## V6C5 (P3112, no. 151)
r2SCAN results
ΔH_f: -0.66 eV/atom

## Ba2Ta2O7 (Cmcm, no. 63)
r2SCANh results
ΔH_f: -3.31 eV/atom